At the PBEsol level, AgBiP2S6 (monolayer, CuInP2S6-type) (P↑, relaxed from a polar initial configuration) (remark: not checked against measurements) shows a VBM relative to the vacuum level above of -6.021 eV and a conduction band minimum relative to the top vacuum level of -4.040 eV.
According to rev-vdW-DF2, a bilayer of α-In2Se3-type In2Te3 (fourfold side down) in AbBcA BaAcB stacking (stacking listed bottom to top, anions in uppercase) (remark: not checked against measurements; rough, as the gap is nearly or fully closed; a layer's own planes slip at some shifts, so it may keep its form only by symmetry) has a VBM relative to the vacuum level above of -5.639 eV and a conduction band minimum relative to the top vacuum level of -5.615 eV.
At the LDA level, a bilayer of GaSe-type GaInSe2 (Se-In-Ga-Se from the bottom) on ZrSe2 in AbC BccB stacking (stacking order: bottom → top, anions: uppercase, in-plane lattices: strained to match) (remark: not checked against measurements) shows a VBM relative to the vacuum level above of -5.511 eV and a conduction band minimum relative to the top vacuum level of -5.098 eV.
At the LDA level, a bilayer of WSiGeN4 (N-Si-N-W-N-Ge-N from the bottom) in AbBcBbA CbBaBbC stacking (stacking listed bottom to top, anions in uppercase) (remark: not checked against measurements) shows a VBM relative to the vacuum level above of -5.680 eV and a conduction band minimum relative to the top vacuum level of -4.504 eV.